DFT results

According to SevenNet-0 (machine-learned potential), a neutral strontium self-interstitial in Sr4PtAu3As4 (P63/mmc, #194) (24-atom supercell, elemental reference states) has a ΔEf of 1.17 eV.